{"formula": "Ca1 Ru1 Y2", "sg": "No. 123", "case": "(110)-oriented surface, 4.8 Å film", "xc": "rev-vdW-DF2", "D(E) averaged from about 0.2 eV below to about 0.2 eV above EF [states/eV per atom]": 1.060}
{"formula": "Co4 Ni3", "sg": "No. 71", "case": "(100)-oriented surface, 6.1 Å film", "xc": "DFT-r2SCAN", "D(E) averaged from about 0.2 eV below to about 0.2 eV above EF [states/eV per atom]": 0.731, "electron spin polarization in an energy window around EF [%]": -72.38, "maximum local spin moment [μB]": 2.105}
{"formula": "Pd6 Si1 Sn2", "case": "(10-10) thin film, about 12 Å thick (on the ordered crystal's own axes), with Pt for the outermost Pd", "xc": "DFT-r2SCAN", "D(E) averaged from about 0.2 eV below to about 0.2 eV above EF [states/eV per atom]": 0.283}
{"formula": "Pd1 Rh5", "sg": "No. 123", "xc": "DFT (LDA)", "D(E) averaged from about 0.2 eV below to about 0.2 eV above EF [states/eV per atom]": 1.518}